First-principles data

Q: What does r²SCAN+rVV10 give for K2SnH2S3 (P1, triclinic)?
A: The formation energy is -0.77 eV/atom.

Task: estimate the r²SCAN result for NaSn2P2 (R-3m).
Answer: density 4.45 g/cm³, energy above competing phases -15 meV/atom, cohesive energy 3.16 eV/atom and states at Fermi level 0.27 per eV per atom

Q: What does r²SCAN give for InAlSe2S (R3m, rhombohedral)?
A: The density is 4.47 g/cm³, the energy above competing phases is 75 meV/atom and the cohesive energy is 3.66 eV/atom.

Task: estimate the r²SCAN+rVV10 result for TlHf2N3 (P-3m1).
Answer: density 11.75 g/cm³ and cohesive energy 6.43 eV/atom

Task: estimate the HSE06 result for tetragonal lead titanate.
Answer: net magnetic moment 0.00 μB/atom

Task: estimate the HSE06 result for RbTlH2S2 (I4/m, tetragonal).
Answer: formation energy -0.53 eV/atom

As measured, BaSnS2 (monoclinic, P21/c) has a band gap of 2.4 eV.
Q: What does HSE06 give for BaSnS2 (Pmn21, orthorhombic)?
A: The calculated band gap is 1.38 eV.

Task: estimate the a learned potential, which relaxed it where DFT didn't result for YIr3GaSi (Imma).
Answer: volume, as a learned potential alone relaxes it 16.39 Å³ per atom, formation energy, as a learned potential alone relaxes it -0.832 eV per atom and energy above rivals, as a learned potential alone relaxes it 26 meV per atom